DFT results

SrPt2Ge2 (P4/nmm) | r2SCAN+rVV10 | formation energy from the elements -0.84 eV atom⁻¹
KCuTe (P6_3/mmc) | r2SCAN | formation energy from the elements -0.71 eV atom⁻¹